DFT results

CoAgCu$_{4}$ (110) surface (No. 99), 5.5 Å film by WC → calculated bandgap 0.00 eV
AuCuAg$_{2}$ (No. 123) by hybrid DFT (HSE06) → calculated bandgap 0.00 eV
GaAl$_{3}$N$_{2}$P$_{2}$ (11$\bar{2}$0) surface (No. 156), 8.7 Å film by hybrid DFT (HSE06) → calculated bandgap 1.88 eV
ZrIrPtZn (100) surface (No. 119), 4.1 Å film by MGGAC → calculated bandgap 0.00 eV
TaNi$_{3}$ (0001) surface (No. 166), 19.2 Å film by HISS → calculated bandgap 0.00 eV
CuNbO$_{3}$ (No. 148) by DFT (PBEsol) → calculated bandgap 1.17 eV; vs measured: CuNbO3 (C2/m): band gap = 2.0 eV (approximate value)
V$_{2}$Al$_{3}$ (001) surface (No. 213), 11.6 Å film by hybrid DFT (HSE06) → calculated bandgap 0.00 eV
KAgReBr$_{6}$ (No. 149) by hybrid DFT (HSE06) (remark: doubtful) → calculated bandgap 2.37 eV
Ga$_{2}$Al$_{3}$As$_{3}$Sb$_{2}$ (010) surface (No. 44), 8.3 Å film by hybrid DFT (HSE06) → calculated bandgap 1.27 eV
CsCl-type TmCd (Pm-3m) by DFT (PBEsol) → calculated bandgap 0.00 eV
sodium peroxide (No. 12) by TPSS → calculated bandgap 2.53 eV
ordered LaP$_{0.2}$Sb$_{0.8}$ (No. 139) by hybrid DFT (HSE06) → calculated bandgap 0.00 eV
Cs2NH5 (Cm), (010) surface, 4.4 Å film by sX-LDA → calculated bandgap 2.96 eV
HgZn$_{2}$Te$_{3}$ (11$\bar{2}$0) surface (No. 156), 6.6 Å film by HSE06@PBE → calculated bandgap 2.07 eV
Y$_{6}$PdBi$_{2}$ (10$\bar{1}$0) surface (No. 189), 7.2 Å film by DFT (r2SCAN) → calculated bandgap 0.00 eV
Y$_{3}$Ag$_{2}$Si$_{4}$ (No. 12) by HSE12s+SOC → calculated bandgap 0.00 eV